Calculated properties

| crystal | symmetry | method | result |
|---|---|---|---|
| trigonal MgHgZn2Se4 | #156 | DFT (PBEsol) | elastic constant C13 37.71 GPa; elastic constant C33 102.6 GPa; elastic constant C44 14.62 GPa; Poisson's ratio (Hill average) 0.348; longitudinal speed of sound in a polycrystal 3.778 km/s; transverse speed of sound in a polycrystal 1.823 km/s |
| rhombohedral Au2SiSb | #160 | DFT (PBEsol) | elastic constant C13 94.78 GPa; elastic constant C33 159.4 GPa; elastic constant C44 14.16 GPa; Drude plasma energy (mean over directions) 7.087 eV; Drude plasma energy (in the basal plane) 7.347 eV; Drude plasma energy (along c) 6.537 eV |
| trigonal ZrTiVN3 | #149 | DFT (PBEsol) | elastic constant C13 174.9 GPa; elastic constant C33 606.1 GPa; elastic constant C44 148.1 GPa; largest spin moment on one atom 1.048 μB; Poisson's ratio (Hill average) 0.250; longitudinal speed of sound in a polycrystal 8.743 km/s |
| hexagonal FrScTe2 | #194 | HSE06 hybrid DFT | elastic constant C13 18.47 GPa; elastic constant C33 63.32 GPa; elastic constant C44 18.59 GPa; Poisson's ratio (Hill average) 0.256; longitudinal speed of sound in a polycrystal 3.045 km/s; transverse speed of sound in a polycrystal 1.745 km/s |
| trigonal Zn3Se2Te | #156 | optPBE-vdW | elastic constant C13 27.98 GPa; elastic constant C33 93.43 GPa; elastic constant C44 20.27 GPa; Poisson's ratio (Hill average) 0.294; longitudinal speed of sound in a polycrystal 3.955 km/s; transverse speed of sound in a polycrystal 2.135 km/s |
| NaMg4Sb3 | R-3m | DFT (PBEsol) | elastic constant C13 14.57 GPa; elastic constant C33 41.08 GPa; elastic constant C44 17.73 GPa; Poisson's ratio (Hill average) 0.242; longitudinal speed of sound in a polycrystal 3.972 km/s; transverse speed of sound in a polycrystal 2.317 km/s |
| rhombohedral Mg2Cd2ZnTe5 | #160 | DFT (PBEsol) | elastic constant C13 27.48 GPa; elastic constant C33 68.04 GPa; elastic constant C44 11.88 GPa; Poisson's ratio (Hill average) 0.345; longitudinal speed of sound in a polycrystal 3.448 km/s; transverse speed of sound in a polycrystal 1.677 km/s |
| rhombohedral InGaAl3N5 | #160 | DFT (PBEsol) | elastic constant C13 86.51 GPa; elastic constant C33 395.8 GPa; elastic constant C44 76.87 GPa; Poisson's ratio (Hill average) 0.278; Vickers hardness (empirical estimate) 14.27 GPa; longitudinal speed of sound in a polycrystal 7.997 km/s |
| TiVCo2Bi2 | P-4m2 | DFT (PBEsol) | elastic constant C13 86.48 GPa; elastic constant C33 236.3 GPa; elastic constant C44 32.96 GPa; largest spin moment on one atom 1.262 μB; Poisson's ratio (Hill average) 0.346; longitudinal speed of sound in a polycrystal 4.422 km/s |
| tetragonal Hf2NbBi | #123 | HISS | elastic constant C13 76.77 GPa; elastic constant C33 240.9 GPa; elastic constant C44 64.57 GPa; Poisson's ratio (Hill average) 0.275; longitudinal speed of sound in a polycrystal 4.174 km/s; transverse speed of sound in a polycrystal 2.326 km/s |
| rhombohedral PbCdSTe | #160 | DFT-LDA | elastic constant C13 10.76 GPa; elastic constant C33 34.31 GPa; elastic constant C44 16.16 GPa; Poisson's ratio (Hill average) 0.348; longitudinal speed of sound in a polycrystal 2.619 km/s; transverse speed of sound in a polycrystal 1.266 km/s |
| Cu8Co | I4/mmm | DFT (PBEsol) | elastic constant C13 151.7 GPa; elastic constant C33 213.0 GPa; elastic constant C44 103.3 GPa; largest spin moment on one atom 1.077 μB; Poisson's ratio (Hill average) 0.337; longitudinal speed of sound in a polycrystal 5.241 km/s |